Computed values

Compound; Symmetry; System; Functional; Remark; Result
β-trisilicon tetranitride; P63/m; (Al(Si) + H(i)) complex, net spin 0 μB at charge 0 and 1 μB at charge -1, in a metastable form at charge -1; HISS; "one charge is never the lowest (negative U); such values missed their lab check"; "Franck-Condon photoionization energy for electron release from charge -1 2.24 eV; vertical emission energy for radiative capture of a hole by the defect in charge state -1 4.38 eV"
Al3Sc; Pm-3m; randomly placed P atoms on Al sites, 12.0 per 100 lattice sites, or 16% of the Al sites; DFT-PBEsol; -; "r.m.s. atomic displacement √⟨u²⟩ relative to the lattice sites 0.18 angstrom; greatest principal strain in any simulation cell with respect to the perfect crystal of equal volume, uncertain by ≤2 points 1.7 %"
monoclinic (P21/c) ZrO2 with La on 3.12% of the cation sites and H on 1.56% of the anion sites; -; stress-free, one quasi-random Zr31LaO63H cell; r2SCAN+rVV10; -; "ρ 5.844 g/cm³; effective polar vibrational mode frequency 346 1/cm"
Al/F co-substituted polar orthorhombic Hf0.5Zr0.5O2, Al at 6.25% of the cation sublattice and F at 3.12% of the anion sublattice; -; stress-free, one quasi-random Hf15Zr15Al2O62F2 cell, lowest unconstrained path found for polarization reversal in 32 formula units; HSE06 on r2SCAN+rVV10 geometries; not checked against measurements; polarisation switching barrier 43.8 meV per formula unit
a-In–Ga–Zn–O with cation ratio In:Ga:Zn = 2:3:1; -; "O atom (bonded to 1 In and 2 Ga; 3.37 Å from the defect) at interstitial H (charge +1; as a hydroxyl; nearest metals Ga at 2.6 Å, Ga at 2.6 Å, In at 2.7 Å, Zn at 2.8 Å and Ga at 2.8 Å)"; HSE06 on r2SCAN geometries; "such values missed their lab check; a learned potential made the glass; includes a lasting rearrangement of the glass"; ¹⁷O QCC (C_Q) 5.27 MHz
interstitial Ti atom in organosilicate glass (SiCOH) with a single methyl group per Si; -; charge 0, mean over cells; DFT-r2SCAN; "not checked against measurements; the glass is a bond-switching model; a saddle is unconfirmed; an electronic state is unsure; a lower path may be missing; charge or spin leaves the guest in some cells"; barrier to diffuse 10 Å from its lowest-energy site 4.12 eV
aqueous species Ir(C2O4)(H2O)4⁺; -; "octahedral, singlet, ligand bound by 2 carboxyl O; ligand, in any protonation state: oxalate"; B3LYP-D4/C-PCM with no outer waters; -; "bond distance between the iridium centre and the carboxyl O donor atom 2.019 angstrom; shortest Ir–OH2 bond length 2.065 angstrom; longest Ir–OH2 bond length 2.098 angstrom"
amorphous In-Zn oxide (In:Zn = 1:3); -; "Zn atom (bonded to 4 O; 2.83 Å from the defect) at an O vacancy (charge +2; the missing O was bonded to 1 In and 2 Zn; nearest metals Zn at 2.2 Å, In at 2.2 Å, Zn at 2.2 Å, Zn at 2.5 Å and Zn at 2.8 Å)"; DFT-r2SCAN; "such values missed their lab check; a learned potential made the glass"; "⁶⁷Zn quadrupole coupling constant (C_Q) 14.5 MHz; EFG asymmetry parameter η 0.48"